Task: estimate the RPBE on r2SCAN geometries result for Hf on Ni's site in NiSi2 (Fm-3m) (remark: not checked against measurements).
Answer: defect formation energy of dissolved Hf, chemical potentials fixed by bulk Hf and bulk Ni 2.98 eV

Q: What does HSE06 on r2SCAN geometries give for an O atom (bonded to 2 In and 1 Ga; 2.05 Å from the defect) at an O vacancy (charge +2; the missing O was bonded to 2 In and 2 Ga; nearest metals Ga at 2.0 Å, Ga at 2.1 Å, In at 2.4 Å, In at 2.5 Å and Ga at 3.2 Å) in amorphous InGaO_x (In/Ga = 1/1) (remark: such values missed their lab check; a learned potential made the glass)?
A: The ¹⁷O quadrupolar coupling constant C_Q is 6.46 MHz.

Q: What does r2SCAN with HSE06 band edges give for Mn on Si's site in ZrSiO4 (I41/amd) (with the pure elements as reservoirs) (remark: not checked against measurements)?
A: The formation energy (E_F = E_g/2) is 4.53 eV and the defect charge state q (E_F at midgap) is 0.00 e.

Q: What does PBEsol (partly with r2SCAN force constants) + T-matrix and Boltzmann transport give for interstitial Fe in wurtzite InN (P63mc) (charge +2, 4 unpaired electrons, no free-carrier scattering, 1e20 defects/cm³, averaged over directions) (remark: the same calculation in r2SCAN missed its lab check on dopants that give free carriers; the defect's scattering is probably a little low; leaves out scattering by the defect's spin or reorientation; the host's gap nearly or wholly closes in this functional)?
A: The phonon thermal conductivity at 300 K including only the defect's force-constant perturbation and not its mass is 52.9 W/(m K).

Task: estimate the DFT (r2SCAN) result for an O atom (bonded to 2 In, 1 Ga and 1 Zn; 2.75 Å from the defect) at an O vacancy holding one H (charge -1; as H on metal; the missing O was bonded to 1 In and 2 Ga; nearest metals Ga at 1.9 Å, Ga at 2.0 Å, In at 2.3 Å, In at 3.0 Å and Zn at 3.5 Å) in amorphous indium gallium zinc oxide with an atomic ratio of In:Ga:Zn = 2:1:1 (remark: such values missed their lab check; a learned potential made the glass; it may ionize in a larger cell; metals trap two of the electrons, and in HSE06 such forms are almost never as stable as charge +1).
Answer: ¹⁷O quadrupolar coupling constant C_Q -3.23 MHz and η_Q 0.56

Q: What does rev-vdW-DF2 give for C49-TiSi2(021), Si termination, with H in a subsurface interstitial site (axes a < c < b, 1.2 H atoms/nm², most stable site 2.37 to 4.73 Å deep) (remark: the real surface would probably be partly covered by its own adatoms)?
A: The ν_min(H) (lowest of 3 modes, fixed host) is 693 cm⁻¹, the median of the three hydrogen vibration frequencies in the rigid-lattice approximation is 1006 cm⁻¹ and the H vib. freq. (fixed host, max. of 3 modes) is 1238 cm⁻¹.

Q: What does TASK give for a Ge vacancy near the interface of SiO2 on relaxed Si0.25Ge0.75(001) (2.1 Å into the Si0.25Ge0.75 from interface 2, at a site bonded to 2 Ge + 2 Si) (remark: one site in one model; one charge is only metastable; not converged with the cell's size; the same calculation in HSE06 missed its lab check)?
A: The +1/0 trap level above the Si0.25Ge0.75 valence band edge is -0.38 eV.

Q: What does rev-vdW-DF2 give for Ir(acac)(CO)2* → Ir(CO)2* + acac* on Ir(111) with 15.5 Zn per nm² preadsorbed (1.61 nm² cell, acac: acetylacetonate) (remark: this method missed its lab check on clean surfaces' barriers; DFT didn't follow the whole path; it binds differently on the clean surface)?
A: The ΔE_TS relative to the clean surface (gas-phase reference for both) is 1.70 eV.